Simulation summary

- Bi2 Ge1 Se4 (R-3m), negative charge carriers (e⁻): r2SCAN + SOC (remark: The undoped crystal's own electrons and holes change the coefficient by 10 μV/K or more up to 10¹⁹ per cm³ at 600 K and up to 10¹⁹ at 900 K, and the second set's often at heavier doping and lower temperature too. Those values, of which some even have their sign reversed, hang on the gap, and on giving electrons and holes the same relaxation time. r2SCAN usually makes a gap too narrow. HSE06 gives these bands a gap of 0.33 eV) max. power factor/τ (Seebeck magnitude ≥ 100 μV/K, T = 600 K) 5.7 ×10¹⁰ W/(m K² s)
- MgF2 (Pa-3), holes: HSE06 + SOC (remark: The holes are so heavy that they may hop rather than move in bands, which the calculation assumes) peak relaxation-time-normalized power factor at 300 K 21 ×10¹⁰ W/(m K² s), peak relaxation-time-normalized power factor at 600 K 31 ×10¹⁰ W/(m K² s), peak relaxation-time-normalized power factor at 900 K 31 ×10¹⁰ W/(m K² s)
- anatase HfO2 (I4_1/amd), negative charge carriers (e⁻): HSE06 + SOC peak relaxation-time-normalized power factor at 300 K 4.2 ×10¹⁰ W/(m K² s), peak relaxation-time-normalized power factor at 600 K 12 ×10¹⁰ W/(m K² s), peak relaxation-time-normalized power factor at 900 K 20 ×10¹⁰ W/(m K² s)
- Cs1 Mo2 O8 Y1 (P2/c), negative charge carriers (e⁻): HSE06 + SOC peak relaxation-time-normalized power factor at 300 K 7.0 ×10¹⁰ W/(m K² s), peak relaxation-time-normalized power factor at 600 K 12 ×10¹⁰ W/(m K² s), peak relaxation-time-normalized power factor at 900 K 14 ×10¹⁰ W/(m K² s)